La₃Sr₂Si₇ (P6̄2m)
functional: r²SCAN
reflectance (450 nm): 45 %
reflectance (550 nm): 51 %
reflectance (633 nm): 50 %
reflectance (650 nm): 48 %

In₂Co₂Y₂C (C2/m)
functional: r²SCAN
formation energy: -0.32 eV/atom